{"formula": "BaSb", "sg": "P63/mmc", "xc": "DFT (PBEsol)", "formation energy [eV per atom]": -0.97}
{"formula": "Cd₂HgSSe₂", "sg": "Cmc2₁, orthorhombic", "xc": "DFT (PBEsol)", "formation energy [eV per atom]": -0.44}
{"formula": "MoWIr2Co4", "sg": "Amm2", "xc": "MACE-MPA-0 (machine-learned potential)", "formation energy [eV per atom]": -0.14}
{"formula": "CoIr₄Fe₃", "sg": "I4/mmm, tetragonal", "xc": "rev-vdW-DF2", "remark": "doubtful: it includes the strain energy of another functional's geometry", "formation energy [eV per atom]": -0.02}
{"formula": "ZnAlPSe", "sg": "R3m, rhombohedral", "xc": "DFT (PBEsol)", "formation energy [eV per atom]": -0.62}
{"formula": "V₄MnRu", "sg": "P4/mmm, tetragonal", "xc": "AM05", "remark": "doubtful: it includes the strain energy of another functional's geometry", "formation energy [eV per atom]": -0.29}
{"formula": "ordered HfWS₀.₅Se₃.₅", "sg": "P3m1, trigonal", "xc": "rev-vdW-DF2", "formation energy [eV per atom]": -0.83}
{"formula": "Ba₂CaMgCd₂P₂As₂", "sg": "Cm, monoclinic", "xc": "DFT (PBEsol)", "formation energy [eV per atom]": -0.86}
{"formula": "Mg₅In", "sg": "Amm2, orthorhombic", "xc": "hybrid DFT (HSE06)", "formation energy [eV per atom]": -0.05}
{"formula": "Cd5ZnS3Te3", "sg": "Cm", "xc": "MACE-MPA-0 (machine-learned potential)", "formation energy [eV per atom]": -0.55}
{"formula": "GaAl2As3", "sg": "P3m1", "xc": "PET-OMat-S (machine-learned potential)", "formation energy [eV per atom]": -0.43}
{"formula": "CaMg2P2", "sg": "I4/mmm", "xc": "hybrid DFT (HSE06)", "formation energy [eV per atom]": -0.83}
{"formula": "ordered GeS₀.₂₅Se₀.₂₅Te₀.₅", "sg": "C2/m, monoclinic", "xc": "PET-OMat-S (machine-learned potential)", "formation energy [eV per atom]": -0.12}
{"formula": "Ba2Au4GaGe3", "sg": "P-4m2", "xc": "MACE-MPA-0 (machine-learned potential)", "formation energy [eV per atom]": -0.53}
{"formula": "ordered Cs₀.₂₅Rb₀.₇₅GdO₂", "sg": "R3̄m, rhombohedral", "xc": "MACE-MPA-0 (machine-learned potential)", "formation energy [eV per atom]": -2.75}
{"formula": "PtNiCu2Al6", "sg": "P3m1", "xc": "DFT (PBEsol)", "formation energy [eV per atom]": -0.51}
{"formula": "ordered Ba₀.₅Ca₀.₅Te", "sg": "P4/mmm, tetragonal", "xc": "hybrid DFT (HSE06)", "formation energy [eV per atom]": -1.86}
{"formula": "TaC", "sg": "F-43m", "xc": "RPA@r2SCAN", "formation energy [eV per atom]": -0.10, "experiment": "TaC (Fm-3m): formation enthalpy = -142 kJ/mol (298 K)"}
{"formula": "ZnInPTe", "sg": "R3m, rhombohedral", "xc": "optPBE-vdW", "formation energy [eV per atom]": -0.34}
{"formula": "Mg2YAsO6", "sg": "R3", "case": "R3 order with 23% unlike pairs", "xc": "DFT-LDA", "remark": "doubtful: it includes the strain energy of another functional's geometry", "formation energy [eV per atom]": -2.75}
{"formula": "VCrGaC", "sg": "P3̄m1, trigonal", "xc": "DFT (r2SCAN)", "formation energy [eV per atom]": -0.33}
{"formula": "CsTlSnF6", "sg": "P312", "xc": "r2SCAN+D3(BJ)", "remark": "doubtful: it includes the strain energy of another functional's geometry", "formation energy [eV per atom]": -2.70}
{"formula": "ordered BaZr₀.₅Hf₀.₅O₃", "sg": "P4/mmm, tetragonal", "xc": "MACE-MPA-0 (machine-learned potential)", "formation energy [eV per atom]": -3.45}
{"formula": "Y₃Sc₂GaN₆", "sg": "Pmm2, orthorhombic", "xc": "MACE-MPA-0 (machine-learned potential)", "formation energy [eV per atom]": -1.43}